First-principles data

When interstitial Ag in monoclinic HfO2 (space group P21/c) (charge 0, spin 1/2, about C1 symmetry, nucleus: Ag with 3 O at 2.13 to 2.32 Å and 4 Hf at 2.57 to 2.83 Å, part of the defect and with the most spin) is calculated with PBEsol on HSE06 geometries (remark: this charge is never the stable one), the net spin on the atom (in its Voronoi cell) is 0.207 electrons.